Computed values

[r2SCAN] amorphous In-Zn oxide (In:Zn = 5:1), In atom (bonded to 5 O; to 6 O without the defect; 3.64 Å from the defect) at an O vacancy holding two H (charge 0; as two H on metals; the missing O was bonded to 3 In; nearest metals In at 1.8 Å, In at 2.2 Å, In at 2.3 Å, In at 3.1 Å and In at 3.3 Å) (remark: not checked against measurements; a learned potential made the glass; includes a lasting rearrangement of the glass; with the core hole its sign may differ): initial-state chemical shift of the In 1s binding energy from its mean in the defect-free film = -0.06 eV, initial-state indium 1s core-electron binding energy minus that of the same atom without the defect = 0.08 eV
[r2SCAN] amorphous In-Ga-Zn oxide (In:Ga:Zn = 2:3:1), In atom (with a share of the trapped electrons; neighbours O at 2.12, 2.15, 2.23 and 2.42 Å; nearest metal In at 2.95 Å; 1.82 Å from the defect) at an O vacancy with one H 3.4 Å away (charge -1; as H on metal; the missing O was bonded to 2 In, 1 Ga and 1 Zn; the metals nearest to the vacant site are In at 1.5 Å, In at 1.8 Å, In at 2.6 Å, In at 2.8 Å and Ga at 3.4 Å) (remark: not checked against measurements; a learned potential made the glass; metals trap two of the electrons, and in HSE06 such forms are almost never as stable as charge +1; without the cell's charged background, about 0.2 eV higher per unit of positive charge; with the core hole its sign may differ): initial-state chemical shift of the In 1s binding energy from its mean in the defect-free film = 0.72 eV, initial-state indium 1s core-electron binding energy minus that of the same atom without the defect = 0.52 eV
[r2SCAN] amorphous indium-gallium oxide (1:1 In:Ga), In atom (with a share of the trapped electrons; neighbours O at 2.17, 2.18, 2.19 and 2.30 Å; nearest metal In at 2.87 Å; 2.07 Å from the defect) at an O vacancy holding one H (charge -1; as H on metal; the missing O was bonded to 4 In; nearest metals In at 2.0 Å, In at 2.1 Å, In at 2.3 Å, In at 2.4 Å and In at 3.8 Å) (remark: not checked against measurements; a learned potential made the glass; it may ionize in a larger cell; metals trap two of the electrons, and in HSE06 such forms are almost never as stable as charge +1; without the cell's charged background, about 0.2 eV higher per unit of positive charge; with the core hole its sign may differ): initial-state chemical shift of the In 1s binding energy from its mean in the defect-free film = 0.13 eV, initial-state indium 1s core-electron binding energy minus that of the same atom without the defect = 0.08 eV
[r2SCAN] amorphous indium-gallium oxide (2:1 In:Ga), In atom (bonded to 5 O; 3.60 Å from the defect) at interstitial H (charge -1; as a hydroxyl; nearest metals In at 2.8 Å, In at 2.8 Å, In at 3.0 Å, In at 3.0 Å and In at 3.2 Å) (remark: not checked against measurements; a learned potential made the glass; metals trap two of the electrons, and in HSE06 such forms are almost never as stable as charge +1; includes a lasting rearrangement of the glass; without the cell's charged background, about 0.2 eV higher per unit of positive charge; with the core hole its sign may differ): initial-state chemical shift of the In 1s binding energy from its mean in the defect-free film = -0.45 eV, initial-state indium 1s core-electron binding energy minus that of the same atom without the defect = -0.06 eV
[r2SCAN] amorphous mixed oxide of indium, gallium and zinc in the atomic proportions 3:1:2, In atom (bonded to 6 O; 3.51 Å from the defect) at an O vacancy holding one H (charge -1; as H on metal; the missing O was bonded to 1 In and 3 Zn; nearest metals Zn at 1.7 Å, Zn at 1.9 Å, In at 2.0 Å, Zn at 2.1 Å and Zn at 3.3 Å) (remark: not checked against measurements; a learned potential made the glass; it may ionize in a larger cell; metals trap two of the electrons, and in HSE06 such forms are almost never as stable as charge +1; without the cell's charged background, about 0.2 eV higher per unit of positive charge; with the core hole its sign may differ): initial-state chemical shift of the In 1s binding energy from its mean in the defect-free film = -0.34 eV, initial-state indium 1s core-electron binding energy minus that of the same atom without the defect = -0.04 eV
[r2SCAN] amorphous indium-zinc oxide (1:3 In:Zn), In atom (bonded to 6 O; 2.30 Å from the defect) at an O vacancy (charge +2; the missing O was bonded to 1 In and 3 Zn; nearest metals Zn at 2.3 Å, In at 2.3 Å, Zn at 2.6 Å, Zn at 2.7 Å and Zn at 2.7 Å) (remark: not checked against measurements; a learned potential made the glass; without the cell's charged background, about 0.2 eV higher per unit of positive charge; with the core hole its sign may differ): initial-state chemical shift of the In 1s binding energy from its mean in the defect-free film = 0.37 eV, initial-state indium 1s core-electron binding energy minus that of the same atom without the defect = 0.04 eV
[r2SCAN] amorphous mixed oxide of indium, gallium and zinc in the atomic proportions 10:1:1, In atom (bonded to 6 O; 3.89 Å from the defect) at interstitial H (charge -1; as a hydroxyl; nearest metals Ga at 2.5 Å, In at 2.7 Å, In at 2.9 Å, In at 2.9 Å and In at 2.9 Å) (remark: not checked against measurements; a learned potential made the glass; metals trap two of the electrons, and in HSE06 such forms are almost never as stable as charge +1; without the cell's charged background, about 0.2 eV higher per unit of positive charge; with the core hole its sign may differ): initial-state chemical shift of the In 1s binding energy from its mean in the defect-free film = -1.12 eV, initial-state indium 1s core-electron binding energy minus that of the same atom without the defect = -0.17 eV
[r2SCAN] amorphous mixed oxide of indium, gallium and zinc in the atomic proportions 4:2:3, In atom (bonded to 5 O; 3.64 Å from the defect) at an O vacancy holding two H (charge 0; as two H on metals; the missing O was bonded to 1 In, 1 Ga and 2 Zn; nearest metals Ga at 1.6 Å, Zn at 1.9 Å, In at 2.5 Å, Zn at 2.7 Å and Zn at 3.4 Å) (remark: not checked against measurements; a learned potential made the glass; with the core hole its sign may differ): initial-state chemical shift of the In 1s binding energy from its mean in the defect-free film = -0.10 eV, initial-state indium 1s core-electron binding energy minus that of the same atom without the defect = -0.41 eV
[r2SCAN] amorphous In-Ga oxide (In:Ga = 1:2), In atom (bonded to 5 O; to 6 O without the defect; 2.47 Å from the defect) at an O vacancy (charge +2; the missing O was bonded to 1 In and 2 Ga; nearest metals Ga at 2.0 Å, Ga at 2.3 Å, In at 2.5 Å, Ga at 2.9 Å and Ga at 3.1 Å) (remark: not checked against measurements; a learned potential made the glass; without the cell's charged background, about 0.2 eV higher per unit of positive charge; with the core hole its sign may differ): initial-state chemical shift of the In 1s binding energy from its mean in the defect-free film = 0.19 eV, initial-state indium 1s core-electron binding energy minus that of the same atom without the defect = 0.10 eV
[r2SCAN] amorphous mixed oxide of indium, gallium and zinc in the atomic proportions 4:1:1, In atom (bonded to 4 O; to 5 O without the defect; 2.69 Å from the defect) at an O vacancy (charge +2; the missing O was bonded to 4 In; nearest metals In at 2.2 Å, In at 2.4 Å, In at 2.5 Å, In at 2.7 Å and In at 3.6 Å) (remark: not checked against measurements; a learned potential made the glass; without the cell's charged background, about 0.2 eV higher per unit of positive charge; with the core hole its sign may differ): initial-state chemical shift of the In 1s binding energy from its mean in the defect-free film = 0.51 eV, initial-state indium 1s core-electron binding energy minus that of the same atom without the defect = 0.46 eV